Relaxed structures from a DFT study of the aqueous cleavage of the Si-Ge bond of SiH-Ge at a corner of a ten-atom cage cut from silicon and capped with H, as on a (111) face, with Si elsewhere (a cluster model of SiGe) by F⁻; 3 further explicit waters

They can include metastable forms and fragments. Learned potentials proposed many of the starting structures.

The reactants' complex (1 F, 1 Ge, 22 H, 3 O and 9 Si atoms, charge -1, singlet), relaxed in B3LYP-D4 in a continuum of water:
36
pbc="F F F"
Si -3.248 -1.793 -1.033
Si -1.25 -2.451 0.006
Si -1.226 -1.668 2.22
Si -1.434 0.668 2.252
Si -3.416 1.307 1.173
Si -3.394 0.549 -1.049
Si -1.551 1.44 -2.201
Si 0.452 0.786 -1.166
Si 0.557 -1.557 -1.197
Ge 0.414 1.634 1.073
F 4.34 -0.097 0.056
O 3.113 -1.311 1.992
O 4.195 2.479 0.278
O 4.096 -0.514 -2.486
H -4.417 -2.363 -0.305
H -3.283 -2.315 -2.428
H -1.157 -3.94 0.008
H 0.046 -2.068 2.883
H -2.349 -2.289 2.978
H -1.446 1.155 3.662
H -4.595 0.732 1.879
H -3.548 2.791 1.202
H -4.655 0.968 -1.729
H -1.578 0.963 -3.613
H -1.65 2.927 -2.223
H 1.607 1.36 -1.915
H 1.836 -2.048 -0.625
H 0.477 -2.027 -2.61
H 1.734 1.325 1.812
H 0.256 3.172 1.029
H 2.264 -0.855 2.085
H 3.569 -0.839 1.238
H 3.421 2.648 0.835
H 4.238 1.483 0.207
H 3.412 0.103 -2.784
H 4.17 -0.354 -1.503

The products' complex (1 F, 1 Ge, 22 H, 3 O and 9 Si atoms, charge -1, singlet), relaxed in B3LYP-D4 in a continuum of water:
36
pbc="F F F"
Si 1.425 -1.072 -2.252
Si 1.951 0.761 -0.888
Si 0.739 2.594 -1.72
Si -1.573 2.205 -1.837
Si -2.04 0.183 -2.929
Si -0.842 -1.622 -2.029
Si -1.496 -2.078 0.188
Si 0.063 -1.416 1.824
Si 1.539 0.373 1.398
Ge -2.537 2.251 0.353
F 1.282 -2.437 0.764
O 3.921 -2.651 0.518
O -1.074 -0.562 2.919
O 0.117 0.403 5.151
H 2.316 -2.236 -1.996
H 1.656 -0.666 -3.672
H 3.394 1.101 -1.088
H 0.988 3.803 -0.883
H 1.227 2.908 -3.095
H -2.206 3.313 -2.613
H -3.508 -0.073 -2.863
H -1.686 0.339 -4.371
H -1.134 -2.804 -2.897
H -1.675 -3.561 0.261
H -2.859 -1.498 0.387
H 0.408 -2.359 2.921
H 1.121 1.666 2.017
H 2.872 0.055 1.995
H -1.514 1.81 1.417
H -3.768 1.327 0.459
H 4.086 -2.531 -0.428
H 2.942 -2.56 0.607
H -1.544 0.18 2.507
H -2.979 3.687 0.711
H -0.323 0.065 4.326
H 0.711 1.102 4.84

An intermediate (1 F, 1 Ge, 22 H, 3 O and 9 Si atoms, charge -1, singlet), relaxed in B3LYP-D4 in a continuum of water:
36
pbc="F F F"
Si -2.407 -0.318 0.919
Si -2.431 0.926 -1.068
Si -2.74 -0.52 -2.889
Si -0.921 -1.994 -2.961
Si -1.108 -3.33 -1.046
Si -0.743 -1.966 0.827
Si 1.388 -0.977 0.71
Si 1.48 0.851 -0.759
Si -0.416 2.112 -1.325
Ge 1.109 -0.704 -2.779
F 1.873 2.035 0.654
O 3.91 1.756 2.491
O 2.016 1.231 4.545
O 0.229 2.336 2.767
H -3.74 -0.948 1.142
H -2.16 0.588 2.08
H -3.558 1.907 -1.008
H -4.04 -1.24 -2.758
H -2.815 0.294 -4.137
H -1.032 -2.856 -4.178
H -0.085 -4.416 -1.054
H -2.444 -3.988 -0.948
H -0.817 -2.791 2.071
H 1.794 -0.645 2.106
H 2.337 -2.029 0.239
H 2.795 1.216 -1.36
H -0.538 3.376 -0.54
H -0.324 2.519 -2.759
H 1.181 0.048 -4.154
H 2.234 -1.784 -2.944
H 3.257 1.857 1.769
H 3.351 1.542 3.269
H 1.297 1.578 3.961
H 1.877 0.273 4.565
H 0.768 2.238 1.949
H -0.576 1.821 2.602

An intermediate (1 F, 1 Ge, 22 H, 3 O and 9 Si atoms, charge -1, singlet), relaxed in B3LYP-D4 in a continuum of water:
36
pbc="F F F"
Si -2.557 2.377 -0.5
Si -2.143 0.874 1.249
Si -0.642 1.828 2.782
Si 1.41 2.275 1.74
Si 0.947 3.855 0.075
Si -0.527 2.956 -1.519
Si 0.327 1.071 -2.632
Si 0.021 -0.978 -1.523
Si -1.296 -1.155 0.416
Ge 2.374 0.213 0.84
F -0.889 -1.867 -2.647
O -0.805 -4.684 -2.059
O 2.551 -3.242 1.094
O 0.267 -4.668 0.505
H -3.479 1.766 -1.5
H -3.225 3.598 0.035
H -3.431 0.568 1.943
H -0.469 0.866 3.911
H -1.275 3.051 3.361
H 2.275 2.946 2.765
H 2.202 4.246 -0.632
H 0.336 5.124 0.577
H -0.799 3.988 -2.566
H -0.355 0.99 -3.96
H 1.779 1.249 -2.907
H 1.248 -1.811 -1.48
H -0.493 -1.808 1.486
H -2.445 -2.061 0.122
H 1.078 0.12 -0.157
H 3.239 0.974 -0.271
H -0.889 -3.757 -2.34
H -0.409 -4.634 -1.158
H 2.525 -2.256 1.125
H 2.908 -3.502 1.958
H 1.053 -4.111 0.72
H -0.409 -4.402 1.146

An intermediate (1 F, 1 Ge, 22 H, 3 O and 9 Si atoms, charge -1, singlet), relaxed in B3LYP-D4 in a continuum of water:
36
pbc="F F F"
Si 1.404 -1.939 -2.6
Si 2.226 -0.11 -1.384
Si 1.181 1.814 -2.228
Si -1.146 1.771 -1.937
Si -1.904 -0.143 -3.061
Si -0.912 -2.12 -2.269
Si -1.424 -2.582 -0.015
Si 0.381 -2.094 1.408
Si 1.853 -0.324 0.933
Ge -1.796 1.656 0.41
F 1.415 -3.256 0.645
O 0.056 3.096 3.3
O -0.935 -0.773 2.478
O 0.305 0.604 4.438
H 2.114 -3.203 -2.26
H 1.651 -1.682 -4.05
H 3.698 0 -1.624
H 1.766 3.006 -1.542
H 1.554 1.941 -3.67
H -1.655 2.931 -2.746
H -3.386 -0.278 -2.916
H -1.639 -0.079 -4.531
H -1.419 -3.256 -3.099
H -1.657 -4.056 0.068
H -2.704 -1.924 0.361
H 0.446 -2.724 2.749
H 1.448 0.994 1.489
H 3.169 -0.666 1.554
H -3.256 2.257 0.162
H -1.14 3.075 0.785
H 0.904 3.528 3.112
H -0.368 2.999 2.423
H -0.477 -0.304 3.229
H -1.274 -0.038 1.884
H 0.278 1.513 4.046
H 1.245 0.369 4.459

A reactant or product on its own (1 F, 1 Ge, 17 H and 9 Si atoms, singlet), relaxed in B3LYP-D4 in a continuum of water:
28
pbc="F F F"
F -1.711 -2.899 3.138
Si -1.084 -1.88 2.003
Si -0.089 -0.072 3.134
Si 0.455 1.702 1.691
Si 2.134 1.122 0.156
Si 1.455 -0.6 -1.283
Ge 3.15 -1.042 -2.913
Si -0.557 -0.024 -2.341
Si -2.23 0.574 -0.807
Si -2.842 -1.213 0.591
Si -1.47 2.356 0.518
H -0.075 -2.687 1.274
H 1.114 -0.54 3.876
H -1.085 0.421 4.127
H 0.934 2.833 2.538
H 3.372 0.721 0.88
H 2.455 2.324 -0.664
H 1.224 -1.826 -0.472
H 4.474 -1.447 -2.233
H 3.403 0.223 -3.758
H 2.716 -2.182 -3.859
H -0.303 1.141 -3.234
H -1.025 -1.155 -3.19
H -3.452 0.993 -1.555
H -3.317 -2.375 -0.209
H -3.959 -0.762 1.468
H -2.534 2.768 1.475
H -1.152 3.523 -0.351
